First-principles data

Mo₂S₂SeTe, two-dimensional (2D) nanosheet, +2.4% biaxial strain in its plane by r²SCAN (remark: doubtful) → CBM depth below vacuum 4.75 eV
delafossite AgAlO₂ (#166), -1.5% uniaxial strain along [11-20] by HSE06+BSE → Eb^exc of the direct-exciton ground state 0.363 eV, energy of the first bright exciton 3.913 eV, lowest photon energy hν with α ≥ 10 μm⁻¹ 3.699 eV, reflectance (589 nm) 17.96 %, n(589 nm) 2.471